cubic ZrN (Fm-3m), Mn in solid solution, chemical potentials bounded by the elemental phases or spontaneous vacancy formation, competing compounds not considered | r2SCAN (remark: this method missed its lab check) | equilibrium activation energy of diffusion by N vacancies, from its most stable site (Zr-rich) 4.49 eV | equilibrium activation energy of diffusion by N vacancies, from its most stable site (N-rich) 11.14 eV
hexagonal TaN (P-6m2), Al in solid solution, chemical potentials bounded by the elemental phases or spontaneous vacancy formation, competing compounds not considered | PBEsol on r²SCAN geometries (remark: the same calculation in r2SCAN missed its lab check; may not be converged with the cell's size; this route is in doubt) | equilibrium activation energy of diffusion by N vacancies, from its most stable site (Ta-rich) 9.89 eV | equilibrium activation energy of diffusion by N vacancies, from its most stable site (N-rich) 17.89 eV
hexagonal NbN (P-6m2), Al in solid solution, chemical potentials bounded by the elemental phases or spontaneous vacancy formation, competing compounds not considered | optB86b-vdW on r²SCAN geometries (remark: the same calculation in r2SCAN missed its lab check; this route is in doubt) | equilibrium activation energy of diffusion by N vacancies, from its most stable site (Nb-rich) 8.18 eV | equilibrium activation energy of diffusion by N vacancies, from its most stable site (N-rich) 16.19 eV
TiN (Fm-3m), dissolved Pt, rich limits set by the pure elements or spontaneous vacancies, ignoring other compounds | RPBE on r²SCAN geometries (remark: the same calculation in r2SCAN missed its lab check) | equilibrium activation energy of diffusion by N vacancies, from its most stable site (Ti-rich) 3.03 eV | equilibrium activation energy of diffusion by N vacancies, from its most stable site (N-rich) 6.33 eV
hexagonal VN (P-6m2), Ru in solid solution, chemical potentials bounded by the elemental phases or spontaneous vacancy formation, competing compounds not considered | optB86b-vdW on r²SCAN geometries (remark: the same calculation in r2SCAN missed its lab check; this route is in doubt) | equilibrium activation energy of diffusion by N vacancies, from its most stable site (V-rich) 6.75 eV | equilibrium activation energy of diffusion by N vacancies, from its most stable site (N-rich) 14.95 eV